{"formula": "gaseous OsOF2", "case": "name: difluorooxoosmium", "xc": "ωB97M-V//ωB97X-D3(BJ)", "Os 5d AO contribution to the excess-electron MO (optimized anion) [%]": 49, "Os 6s AO contribution to the excess-electron MO (optimized anion) [%]": 27, "F 2p AO contribution to the excess-electron MO (optimized anion) [%]": 11, "O 2p AO contribution to the excess-electron MO (optimized anion) [%]": 10, "rms radius of the added electron's orbital at the anion equilibrium geometry [Å]": 1.5}
{"formula": "gaseous OsMe4", "case": "name: tetramethylosmium", "xc": "ωB97M-V//ωB97X-D3(BJ)", "Os 5d AO contribution to the excess-electron MO (optimized anion) [%]": 70, "C 2p AO contribution to the excess-electron MO (optimized anion) [%]": 19, "H 1s AO contribution to the excess-electron MO (optimized anion) [%]": 6, "rms radius of the added electron's orbital at the anion equilibrium geometry [Å]": 1.7}